Computed values

HfO2 in #29, Ta–H complex (Ta_Hf–H_i), charge -3, spin 1/2, about C1 symmetry, nucleus: Hf with 8 O at 2.03 to 2.61 Å, 3.65 Å from the atom with the most spin; HSE (remark: hardly checked against measurements for such a metal; the electron may be partly the host's own; the isotropic part lacks core polarization); principal component of A(¹⁷⁷Hf) with the smallest absolute value: 17.0 MHz; ¹⁷⁷Hf principal hyperfine coupling constant (middle by magnitude): 17.8 MHz; largest-magnitude principal value of the ¹⁷⁷Hf hyperfine tensor: 18.8 MHz